{"compound": "triclinic WTiLa2S6", "space_group": "P-1", "method": "r2SCAN+rVV10", "density ρ [g/cm^3]": 5.39, "energy above the lowest-energy combination of other phases [meV atom⁻¹]": 108, "cohesive energy [eV per atom]": 5.81, "total density of states (TDOS) at E_F [per eV per atom]": 0.13}
{"compound": "triclinic VCrCoCaSe6", "space_group": "P1", "method": "r²SCAN", "density ρ [g/cm^3]": 5.38, "energy above the lowest-energy combination of other phases [meV atom⁻¹]": 75, "cohesive energy [eV per atom]": 3.97, "total density of states (TDOS) at E_F [per eV per atom]": 0.24}
{"compound": "orthorhombic RhLi2GeO6", "space_group": "Pnn2", "method": "r²SCAN", "density ρ [g/cm^3]": 4.86, "energy above the lowest-energy combination of other phases [meV atom⁻¹]": 150, "cohesive energy [eV per atom]": 4.37}
{"compound": "orthorhombic K4OCNBr3", "space_group": "Pnma", "method": "SCAN", "density ρ [g/cm^3]": 2.51}
{"compound": "triclinic BaFe2O3(OH)2·9H2O", "space_group": "P-1", "method": "r2SCAN+U+rVV10", "density ρ [g/cm^3]": 2.54, "energy above the lowest-energy combination of other phases [meV atom⁻¹]": 39}
{"compound": "cubic AlOsMnTi", "space_group": "F-43m", "method": "r2SCAN+rVV10", "density ρ [g/cm^3]": 9.50, "energy above the lowest-energy combination of other phases [meV atom⁻¹]": 40, "cohesive energy [eV per atom]": 5.70, "total density of states (TDOS) at E_F [per eV per atom]": 1.07}
{"compound": "orthorhombic FeLuBC", "space_group": "Pmc21", "method": "r²SCAN", "density ρ [g/cm^3]": 8.61, "cohesive energy [eV per atom]": 6.02, "total density of states (TDOS) at E_F [per eV per atom]": 0.178}
{"compound": "cubic Pd5As3", "space_group": "I-43m", "method": "r2SCAN+rVV10", "density ρ [g/cm^3]": 9.18, "energy above the lowest-energy combination of other phases [meV atom⁻¹]": 128, "cohesive energy [eV per atom]": 4.18, "total density of states (TDOS) at E_F [per eV per atom]": 0.44}
{"compound": "WNF", "space_group": "Imma", "system": "no spin", "method": "r²SCAN", "density ρ [g/cm^3]": 10.09, "cohesive energy [eV per atom]": 5.50, "total density of states (TDOS) at E_F [per eV per atom]": 0.347}
{"compound": "ScNbF7", "space_group": "Imm2", "method": "r2SCAN+rVV10", "density ρ [g/cm^3]": 3.69, "energy above the lowest-energy combination of other phases [meV atom⁻¹]": 3, "cohesive energy [eV per atom]": 5.63}
{"compound": "orthorhombic ZrInN", "space_group": "Pnma", "method": "r²SCAN", "density ρ [g/cm^3]": 6.09, "energy above the lowest-energy combination of other phases [meV atom⁻¹]": 679, "cohesive energy [eV per atom]": 4.92, "total density of states (TDOS) at E_F [per eV per atom]": 0.34}
{"compound": "trigonal SnAl2As2", "space_group": "P3m1", "method": "r2SCAN+rVV10", "density ρ [g/cm^3]": 4.49, "energy above the lowest-energy combination of other phases [meV atom⁻¹]": 38, "cohesive energy [eV per atom]": 3.86, "total density of states (TDOS) at E_F [per eV per atom]": 0.11}
{"compound": "monoclinic AlGeBi", "space_group": "Pm", "method": "r2SCAN+rVV10", "density ρ [g/cm^3]": 6.96, "energy above the lowest-energy combination of other phases [meV atom⁻¹]": 73, "cohesive energy [eV per atom]": 3.38, "total density of states (TDOS) at E_F [per eV per atom]": 0.27}
{"compound": "tetragonal Ga3V4Ge", "space_group": "P4/mmm", "method": "PBEsol", "density ρ [g/cm^3]": 7.44, "energy above the lowest-energy combination of other phases [meV atom⁻¹]": 154, "total density of states (TDOS) at E_F [per eV per atom]": 0.87}
{"compound": "MnRu2Se5", "space_group": "P21", "method": "r2SCAN+rVV10", "density ρ [g/cm^3]": 7.08, "energy above the lowest-energy combination of other phases [meV atom⁻¹]": 49, "cohesive energy [eV per atom]": 4.39}
{"compound": "monoclinic In2GeSe5", "space_group": "P21/c", "method": "r2SCAN+rVV10", "density ρ [g/cm^3]": 4.30, "energy above the lowest-energy combination of other phases [meV atom⁻¹]": 54, "cohesive energy [eV per atom]": 3.34}
{"compound": "monoclinic InSi3N5", "space_group": "P21", "method": "r²SCAN", "density ρ [g/cm^3]": 4.29, "energy above the lowest-energy combination of other phases [meV atom⁻¹]": 97, "cohesive energy [eV per atom]": 5.41}
{"compound": "Co2TiSi", "space_group": "Pnma", "method": "r²SCAN", "density ρ [g/cm^3]": 6.59, "energy above the lowest-energy combination of other phases [meV atom⁻¹]": 232, "cohesive energy [eV per atom]": 5.15, "total density of states (TDOS) at E_F [per eV per atom]": 0.80}
{"compound": "rhombohedral ZnFe8Nb3", "space_group": "R3m", "method": "r²SCAN", "density ρ [g/cm^3]": 8.18, "energy above the lowest-energy combination of other phases [meV atom⁻¹]": 27, "cohesive energy [eV per atom]": 4.86, "total density of states (TDOS) at E_F [per eV per atom]": 0.56}
{"compound": "orthorhombic Be2CON2", "space_group": "Pmn21", "method": "r2SCAN+rVV10", "density ρ [g/cm^3]": 2.85, "energy above the lowest-energy combination of other phases [meV atom⁻¹]": 17, "cohesive energy [eV per atom]": 6.08}
{"compound": "triclinic AlVO5B", "space_group": "P-1", "method": "r2SCAN+U", "density ρ [g/cm^3]": 4.02, "energy above the lowest-energy combination of other phases [meV atom⁻¹]": 23}
{"compound": "AgCu3MnTeO6", "space_group": "C2", "method": "r2SCAN+U", "density ρ [g/cm^3]": 5.87}
{"compound": "YAu3P2", "space_group": "P21/m", "method": "r2SCAN+rVV10", "density ρ [g/cm^3]": 11.22, "energy above the lowest-energy combination of other phases [meV atom⁻¹]": 129, "cohesive energy [eV per atom]": 4.35, "total density of states (TDOS) at E_F [per eV per atom]": 0.15}
{"compound": "orthorhombic InSc3Se6", "space_group": "Fdd2", "method": "r2SCAN+rVV10", "density ρ [g/cm^3]": 4.91, "energy above the lowest-energy combination of other phases [meV atom⁻¹]": 45, "cohesive energy [eV per atom]": 4.76}